{"compound": "cubic BaTiO₃", "system": "+3% uniaxial strain along [111]", "experiment": "unstrained BaTiO3 (Pm-3m): band gap = 3.41 eV (thermal gap from high-temperature equilibrium conductivity (above 600 C), conductivity minimum vs PO2)", "method": "GW (G0W0 from PBE)", "calculated smallest direct gap [eV]": 3.028}
{"compound": "ordered Sc₀.₅Al₀.₅N", "space_group": "No. 156", "system": "-3% biaxial strain in the (0001) plane", "method": "PBE", "static dielectric constant": 11.3}
{"compound": "LiPbAlAs₂", "space_group": "No. 47", "method": "PBE+D3(BJ)", "lowest optical phonon at the zone centre (negative if imaginary) [cm⁻¹]": 32.10}
{"compound": "RuNi₂Cu", "space_group": "No. 160", "method": "r2SCAN+rVV10", "density of states within about 0.2 eV of the Fermi level [states/eV per atom]": 1.071, "mean Fermi velocity [10⁵ m/s]": 3.223, "spin polarisation near the Fermi level [%]": -21.23, "largest spin moment on one atom [μB]": 0.654}
{"compound": "Ag₂Se", "space_group": "No. 63", "system": "started as Pnma", "method": "LDA", "shear modulus (Hill average) [GPa]": 11.77, "Young's modulus (Hill average) [GPa]": 31.87, "energy relative to the Cmcm structure [meV/atom]": 0.72, "Poisson's ratio (Hill average)": 0.354, "longitudinal speed of sound in a polycrystal [km/s]": 2.574, "transverse speed of sound in a polycrystal [km/s]": 1.224}
{"compound": "WTe2", "system": "sheet, +1.5% uniaxial strain along a shortest lattice vector", "method": "HSE06@PBE", "ionization energy [eV]": 4.78}
{"compound": "ScBiSe₂Te", "system": "two-dimensional crystal", "method": "PBE", "remark": "doubtful", "electron affinity [eV]": 4.77}
{"compound": "ZrTaV2N4", "space_group": "R-3m", "method": "PET-OMAD-S (machine-learned potential)", "volume [Å³ per atom]": 9.8}
{"compound": "WRe", "space_group": "No. 221", "method": "PBE", "remark": "without LO-TO splitting", "highest zone-center phonon [cm⁻¹]": 90}
{"compound": "Ba₃Hf₂TiO₉", "space_group": "No. 164", "method": "PW91", "volume [Å³ per atom]": 14.2}
{"compound": "Nb₂W₃", "space_group": "No. 139", "method": "PET-MAD-S 1.6 (machine-learned potential)", "bulk modulus [GPa]": 178}
{"compound": "Ta₂CrC₃", "space_group": "No. 71", "system": "+2% biaxial strain in the (001) plane", "method": "PBEsol", "density of states within about 0.2 eV of the Fermi level [states/eV per atom]": 0.368, "spin polarisation near the Fermi level [%]": 14.43, "largest spin moment on one atom [μB]": 2.075, "energy relative to the unstrained cell [meV/atom]": 15.42, "mean in-plane stress, positive in tension [GPa]": 11.75}
{"compound": "TaW2Mo2", "space_group": "C2/m", "system": "+1.6% biaxial strain in the (001) plane", "method": "TPSS", "density of states within about 0.2 eV of the Fermi level [states/eV per atom]": 0.441}
{"compound": "TiSnS₃Se", "system": "two-dimensional crystal, +1% biaxial strain in its plane", "method": "r2SCAN+rVV10", "work function [eV]": 6.07}
{"compound": "MnI₂", "system": "two-dimensional crystal", "method": "PBE", "electron affinity [eV]": 4.30}
{"compound": "SiO2", "space_group": "P6222", "experiment": "SiO2 (quartz, P3121): band gap = 9.0 eV (approximate)", "method": "HSE06", "calculated band gap [eV]": 7.51}